Task: estimate the RPBE//r2SCAN+rVV10 result for the reaction Cd(acac)* + F* → Cd vacancy + CdF(acac)(g) at a top Cd atom (originally bonded to 7 F) on CdF2(111) (1.50 nm² cell) (remark: not checked against measurements).
Answer: etch product desorption energy 1.08 eV